{"compound": "dizirconium silicide (Zr₂Si)", "space_group": "I4/mmm, no. 139", "method": "WC", "density of states within about 0.2 eV of the Fermi level [states/eV per atom]": 0.593}